DFT results

1T-TiTe2 (space group P-3m1, trigonal), selenium replacing tellurium (Se_Te), 1 of 18 replaced by HSE06+D3(BJ) -> density of states within about 0.4 eV of the Fermi level 0.278 states/eV per atom